Calculated properties

crystal, symmetry, case, theory, specific surface energy [J m-2]
Tl2Mg3Cl8, C2/m, (101) surface, r²SCAN+rVV10, 0.27